Computed values

compound; symmetry; system; functional; remark; result
V₂Ru₅Ir; No. 8; -; r2SCAN; -; "field gradient Vzz (Ir) 3.43 ×10²¹ V/m²; field gradient's asymmetry (Ir) 0.30; quadrupole coupling size (Ir) 67.7 MHz; highest NQR line (Ir) 34.4 MHz"
LaPdAs; No. 194; hole carriers; HSE06+SOC; -; "Seebeck coefficient at 300 K (doping 1e+20 per cm³) 4 μV/K; Seebeck coefficient at 300 K (doping 1e+21 per cm³) 13 μV/K"
Pt(111)/SiO₂(111) (α-cristobalite structure) interface; -; -; r2SCAN+rVV10; this method failed a lab check: a work of adhesion's change between two substrates; "work of separation 0.31 J/m²; work of adhesion (at most twice the metal's surface energy) 0.31 J/m²"
Fr₂MnPo₂; No. 72; -; r2SCAN; -; "mean field temperature 275 K; Curie Weiss temperature -293 K; magnon bandwidth 28 meV; fastest magnon speed 16 km/s"
SrMgIrZn; No. 160; 193Ir Mössbauer resonance; r2SCAN; -; "quadrupole splitting (Ir) 1.90 mm/s; field gradient Vzz (Ir) 12.3 ×10²¹ V/m²; field gradient's asymmetry (Ir) 0.00"
Li₂Ba₃TaO₆; No. 164; -; r2SCAN; -; "quadrupole coupling size (Ta) 469 MHz; highest NQR line (Ta) 101 MHz; field gradient Vzz (O) -1.25 ×10²¹ V/m²; field gradient's asymmetry (O) 0.61; quadrupole coupling size (O) 0.775 MHz; highest NQR line (O) 0.219 MHz"
2D heterostructure GeI₂/BiITe; -; -; r2SCAN+rVV10 with HSE06 band edges; -; electron barrier from the lower sheet into the upper 1.138 eV
BaAg₃Au₂; No. 191; -; r2SCAN; -; "field gradient Vzz (Au) -23.9 ×10²¹ V/m²; field gradient's asymmetry (Au) 0.00; quadrupole coupling size (Au) 316 MHz; highest NQR line (Au) 158 MHz"